DFT results

We ran rev-vdW-DF2 on inward diffusion of F at the Al-terminated NiAl(100) surface (the most weakly bound atom of an adsorbed layer of 4.5 F atoms/nm² (3 per cell), with the others left on the surface, from its most stable site up to 2.15 Å deep to that 2.15 to 4.3 Å deep) (remark: not checked against measurements; metastable, as a structure with another adatom moved lies lower) and found that its overall classical barrier height (ZPE excluded) is 1.08 eV, its ΔE$_{ZPE}$ (transition state minus initial state) is -0.01 eV and its kinetic prefactor (300 °C) is 3.6e+12 s⁻¹. We ran rev-vdW-DF2 on outward hopping of atomic H at the Ru(10$\bar{1}$1) facet (H_sub → H_ads at 1.5 atoms nm⁻², minimum-energy sites, subsurface site taken within the first 2.15 Å) (remark: this method missed its lab check) and found that its overall classical barrier height (ZPE excluded) is 0.49 eV, its ΔE$_{ZPE}$ (transition state minus initial state) is 0.04 eV and its kinetic prefactor (300 °C) is 8.7e+12 s⁻¹. When the outward N diffusion step at the TiSi(210) surface terminated by Si and Ti (axes b < c < a, the most weakly bound atom of an adsorbed layer of 5.1 N atoms/nm² (5 per cell), with the others left on the surface, from its most stable site 2.15 to 4.3 Å deep to that up to 2.15 Å deep) is calculated with BEEF-vdW on rescaled rev-vdW-DF2 geometries (remark: not checked against measurements), the overall classical barrier height (ZPE excluded) is 1.04 eV. We ran HSE06-D3(BJ)//r2SCAN+rVV10 on the ligand transfer F* + BCl3 → Cl* + BFCl2, which hands Cl to a top In atom (originally bonded to 6 F; already with 2 Cl in place of as many F) on InF$_3$ (01$\bar{1}$2) surface (surface unit cell of 1.17 nm²) (remark: r2SCAN+rVV10 missed its lab check on barriers; other bonds change too; the product has a lower form; the saddle may be that of another motion) and found that its overall energy barrier, desorption included (largest energy rise from any state to any later state) is 1.50 eV. We ran BEEF-vdW on rescaled rev-vdW-DF2 geometries on inward diffusion of O at the N-terminated ε-TaN(10-11) surface (the most weakly bound atom of an adsorbed layer of 4.8 O atoms/nm² (4 per cell), with the others left on the surface, from its most stable site up to 2.15 Å deep to that 2.15 to 4.3 Å deep) (remark: not checked against measurements; metastable, as a structure with another adatom moved lies lower; the saddle leads to a state with a displaced host atom) and found that its overall classical barrier height (ZPE excluded) is 2.59 eV. We ran rev-vdW-DF2//r2SCAN+rVV10 on the reaction Si-H* + Al(acac)3 → Si-Al(acac)2* + Hacac (ligand exchange on a hydrogen-ended surface) on hydrogen-passivated Si(100)-2×1 surface with one H bonded to each dimer Si atom (1.18 nm² surface cell) (remark: not checked against measurements; crowded by its periodic images; includes a rearrangement after desorption) and found that its overall activation energy (maximum energy increase from any state to any later state, including desorption) is 2.26 eV. When the ligand transfer F* + Zn(C2H5)2 → C2H5* + ZnF(C2H5), which hands C2H5 to a top Al atom (originally bonded to 2 O and 2 F) on fluorinated α-Al2O3(0001), with 10.2 F per nm² (1.37 nm² cell) is calculated with r2SCAN+rVV10 (remark: this method missed its lab check on barriers; a more strongly bound state lies off this path; the starting site has a lower form), the overall energy barrier, desorption included (largest energy rise from any state to any later state) is 1.25 eV. We ran r2SCAN+rVV10 on the ligand transfer F* + Ga(CH3)3 → CH3* + GaF(CH3)2, which hands CH3 to a top Ga atom (originally bonded to 5 F) on GaF3(01-12) at its fivefold site (2.01 nm² cell) (remark: this method missed its lab check on barriers; a more strongly bound state lies off this path; no saddle was found) and found that its overall energy barrier, desorption included (largest energy rise from any state to any later state) is 2.30 eV. We ran r2SCAN+rVV10 on rescaled rev-vdW-DF2 geometries on inward diffusion of H at the Mo(100) surface (1.3 H atoms/nm², from its most stable site on the surface to that up to 2.15 Å deep) (remark: the same calculation in rev-vdW-DF2 missed its lab check) and found that its overall classical barrier height (ZPE excluded) is 1.45 eV. We ran r2SCAN+rVV10 on the etch step (*O)3SiCl + HCl(g) + H2O(g) → (*O)2SiCl2 + *OH + H2O(g) (HCl breaking the Si-O back bond, with H2O as the proton's relay) on α-cristobalite SiO2(101) with 4.9 single silanols per nm² (1.63 nm² cell) (remark: this method missed its lab check on barriers; a better way to the gas may need less; a higher saddle may lie on the way; a lower path may exist; a proton is already shared or passed in the adsorbed state) and found that its overall activation energy (maximum energy rise from any state to any later state, desorption included) is 2.32 eV. When the reaction O-H* + GeCl4 → O-GeCl3* + HCl (first ligand exchange) on hydroxylated m-HfO$_2$($\bar{1}$11) (2.3 terminal OH nm⁻², 2.3 bridging OH nm⁻²) (1.31 nm² surface cell) is calculated with r2SCAN+rVV10 (remark: this method missed its lab check on barriers; other bonds change too; the path ends above the lowest product, and the step's own rise may be far lower; the saddle may be that of another motion), the overall activation energy (maximum energy increase from any state to any later state, including desorption) is 1.70 eV. We ran ωB97M-V//r2SCAN+rVV10 on the reaction Ge-H* + SiH(NMe2)3 → Ge-SiH(NMe2)2* + HNMe2 (ligand exchange on a hydrogen-ended surface) on H-passivated Ge(100)-(2×1), each dimer atom bonded to one H (surface cell area 1.28 nm²) (remark: not checked against measurements; includes a rearrangement after desorption) and found that its overall activation energy, largest rise from any state to a later one, with desorption included is 0.91 eV. We ran RPBE on rescaled rev-vdW-DF2 geometries on inward diffusion of O at the Rh(111) surface (the most weakly bound atom of an adsorbed layer of 14.2 O atoms/nm² (8 per cell), with the others left on the surface, from its most stable site on the surface to that up to 2.15 Å deep) (remark: not checked against measurements; the saddle leads to a state with a displaced host atom) and found that its overall classical barrier height (ZPE excluded) is 2.52 eV. When the ligand transfer Cl* + Ga(CH3)3 → CH3* + GaCl(CH3)2, which hands CH3 to a top Ni atom (originally bonded to 5 Cl) on NiCl2(10-14) (1.44 nm² cell) is calculated with r2SCAN+rVV10 (remark: this method missed its lab check on barriers; a higher saddle may lie on the way; a lower path may exist; its electronic state is in doubt; the product has a lower form; the saddle may be that of another motion), the overall energy barrier, desorption included (largest energy rise from any state to any later state) is 2.16 eV. When out-diffusion of B at Si-terminated MnP-structured RhSi(011) (b<a<c axes, B at 1.3 atoms per nm², from the minimum-energy site in the 0–2.15 Å depth range to the minimum-energy site at the surface) is calculated with BEEF-vdW on rescaled rev-vdW-DF2 geometries (remark: not checked against measurements; metastable, as a structure with a displaced host atom lies lower), the overall classical barrier height (ZPE excluded) is 0.68 eV.